Simulation summary

DFT-HSE06 gives AgBaP (I4₁md) a calculated direct band gap of 0.872 eV.
DFT-r2SCAN gives PdLa₂Si₃ (Pmm2) a length of lattice vector a of 4.212 angstrom, a b of 4.353 angstrom, a lattice parameter c of 7.212 angstrom, a density of 5.883 g/cc, a nearest-neighbor distance averaged over all atoms of 2.674 angstrom and a min. Pd–1NN distance of 2.403 angstrom.
SG4 gives Fe₃YLa₂Si₆ (C2/m) a mean atomic volume of 17.1 Å³/atom.
r2SCAN+SOC gives CuAl2-type NiTa₂ (I4/mcm) (+3% biaxial (001) strain at constant perpendicular cell length) an electronic density of states near the Fermi level (within about 0.2 eV) of 0.881 states/eV per atom, an E(ε) − E(0) of 44.49 meV/atom and a mean in-plane stress (negative in compression) of 14.37 GPa.
PET-MAD-S 1.6 (machine-learned potential) gives GaRbF₃ (P-1) a formation enthalpy of -2.81 eV per atom.
rev-vdW-DF2 predicts that VW₃CN (Imm2) (+3% biaxial (010) strain at constant perpendicular cell length) has an electronic density of states near the Fermi level (within about 0.2 eV) of 0.443 states/eV per atom.
DFT-r2SCAN predicts that dihafnium nitride (I4₁/amd) has a lowest zone-center optical phonon frequency (negative if imaginary) of 117.0 cm-1.
DFT-PBEsol predicts that SrLa2Hg3 (P4/mmm) has a lowest zone-center optical phonon frequency (negative if imaginary) of 40.53 cm-1.
mBEEF gives Al₄Co₃Pt (P4/mmm) a formation enthalpy of -0.80 eV per atom.
DFT-PBEsol predicts that SnAg₂BeTe₃Se (P1) has a mean atomic volume of 27.9 Å³/atom.
DFT-r2SCAN predicts that GaPtZrLi (F-43m) has an average lattice thermal conductivity at 300 K of 9.236 W/m·K and a directionally averaged lattice thermal conductivity at 300 K without isotope scattering of 9.534 W/m·K.
DFT-HSE06 gives barium metaniobate (Pbam) a formation enthalpy of -2.96 eV per atom.